First-principles data

| crystal | system | method | remark | Zn 1s BE shift (initial state only) vs. mean Zn BE of the defect-free film [eV] | initial-state contribution to the Zn 1s binding energy shift, referenced to the same atom with no defect present [eV] |
|---|---|---|---|---|---|
| low-density amorphous structure of InGaZnO4 at 5.24 grams per cubic centimetre | Zn atom (bonded to 4 O; 3.93 Å from the defect) at an O vacancy holding two H (charge +2; as one H on metal and a hydroxyl; the missing O was bonded to 2 Ga and 1 Zn; nearest metals Ga at 1.7 Å, Ga at 1.9 Å, In at 4.0 Å, Ga at 4.0 Å and Zn at 4.2 Å) | DFT-r2SCAN | not checked against measurements; a learned potential made the glass; without the cell's charged background, about 0.2 eV higher per unit of positive charge; with the core hole its sign may differ | -0.08 | 0.03 |